amorphous HfO2 surface bearing 6.7 OH groups per nm², reaction [C5H7O2]* + HfCp2Me2 → Me* + [C5H7O2]Hf(C5H5)2Me* (HfCp2Me2 = bis(cyclopentadienyl)dimethylhafnium) at a full inhibitor layer of acetylacetone (enol) (bound by Hacac + OH* → C5H7O2* + H2O; 3.3 per nm²), 1.19 nm² cell by r2SCAN+rVV10 (remark: an unconfirmed saddle; one patch of a glass that a learned potential made) => reacting Hf-O distance at the transition state (shorter of two) 2.22 Å, reacting Hf-O distance at the transition state (longer of two) 4.26 Å, reacting C-Hf distance at the transition state (shorter of two) 2.49 Å, reacting C-Hf distance at the transition state (longer of two) 2.60 Å
pristine W(110), reaction [C2H3O2]* + HfCl4 → Cl* + [C2H3O2]HfCl3* at a full inhibitor layer of acetic acid (bound by AcOH → C2H3O2* + ½ H2; 7.4 per nm²), less one molecule per cell,, 1.48 nm² cell by r2SCAN+rVV10 => reacting Hf-O distance at the transition state 2.19 Å, reacting Hf-Cl distance at the transition state 2.67 Å, reacting Cl-W distance at the transition state 3.76 Å, reacting O-W distance at the transition state 3.10 Å
pristine Ru(0001), reaction [C6H15O3Si]* + Hf(OtBu)4 → OtBu* + [C6H15O3Si]Hf(OtBu)3* (Hf(OtBu)4 = tetrakis(tert-butoxo)hafnium) at a full inhibitor layer of trimethoxy(propyl)silane (bound by Si(nPr)(OMe)3 → SiC6H15O3* + ½ H2; 1.9 per nm²), less one molecule per cell,, 1.57 nm² cell by r2SCAN+rVV10 (remark: an unconfirmed saddle) => reacting Hf-O distance at the transition state (shorter of two) 2.20 Å, reacting Hf-O distance at the transition state (longer of two) 3.38 Å, reacting O-Ru distance at the transition state 3.16 Å